{"formula": "ScNi2Al3", "sg": "P63/mmc", "case": "Cu substituting for Ni, 1 in 16", "xc": "r2SCAN", "lattice constant a [Å]": 4.045, "lattice constant c [Å]": 12.50, "mean distance from the doped site to its 7 nearest neighbours [Å]": 2.519, "change in volume per atom [%]": 0.341}
{"formula": "Zn₇S₃Te₂Se₂", "sg": "Imm2", "xc": "MACE-MPA-0 (machine-learned potential)", "transverse speed of sound in a polycrystal [km/s]": 2.254, "elastic Debye temperature [K]": 260.7}
{"formula": "TiMoSi₄", "sg": "C2/m", "case": "(0 0 1) facet, 7.1-Å-thick slab", "xc": "r²SCAN+SOC", "computed band gap [eV]": 0.0}
{"formula": "Mn₂AgAuCu₂Al₂", "sg": "P4̄m2", "xc": "SOGGA", "magnetic moment [μB per atom]": 0.9}
{"formula": "BaMg", "sg": "P4/mmm", "xc": "LDA", "computed band gap [eV]": 0.0}
{"formula": "Ti₆IrGe₂", "sg": "P6̄2m", "case": "neutral oxygen at an interstitial site (Oᵢ), pure-element reservoirs, 27-atom supercell", "xc": "LDA", "remark": "doubtful: it includes the strain energy of another functional's geometry", "formation energy [eV]": -4.8}
{"formula": "CuAl2-type FeGe₂", "case": "molybdenum substitutional on germanium (Mo_Ge), substituted fraction x = 1/16", "xc": "r2SCAN", "lattice constant a [Å]": 5.937, "lattice constant c [Å]": 4.901, "mean distance from the doped site to its 15 nearest neighbours [Å]": 2.862, "change in volume per atom [%]": 0.248}
{"formula": "MgIrZn₂", "sg": "I4/mmm", "case": "rhodium substitutional on iridium (Rh_Ir), substituted fraction x = 1/9", "xc": "r²SCAN+rVV10+SOC", "density of states within about 0.4 eV of the Fermi level [states/eV per atom]": 0.346}
{"formula": "Zr₂Ti₂CN₃", "sg": "R3m", "case": "(112̄0) facet, 6.3-Å-thick slab", "xc": "PBEsol", "density of states within about 0.2 eV of the Fermi level [states/eV per atom]": 0.423}
{"formula": "InGaZnO₄", "sg": "R3m", "case": "germanium substitutional on zinc (Ge_Zn), substituted fraction x = 1/4", "xc": "PBEsol", "substitution energy [eV]": 1.7}
{"formula": "BaLa₂SnO₆", "sg": "P2₁/c", "case": "(0 0 1) facet, 17.4-Å-thick slab", "xc": "HSE06", "surface energy [J/m²]": 1.1}
{"formula": "SrMg₂Pt", "sg": "R3m", "case": "(112̄0) facet, 11.5-Å-thick slab", "xc": "r2SCAN", "work function [eV]": 3.2}
{"formula": "H₂MnPCO₆", "sg": "C2/m", "case": "germanium substitutional on phosphorus (Ge_P), substituted fraction x = 1/4", "xc": "r²SCAN+rVV10", "net spin moment of the cell [μB]": 19, "largest spin moment on one atom [μB]": 4.316}
{"formula": "ZnCdAc4O8", "sg": "Cmmm", "xc": "HSE06", "formation energy [eV per atom]": -2.7}
{"formula": "MoRh₂Co", "sg": "I4/mmm", "xc": "PET-OMat-S (machine-learned potential)", "formation energy [eV per atom]": -0.1}
{"formula": "CdHg4S2Se3", "sg": "Imm2", "case": "neutral Cd-on-Hg antisite (site 2 of 4), 30-atom cell, from the pure elements", "xc": "PBEsol", "formation energy [eV]": -0.9}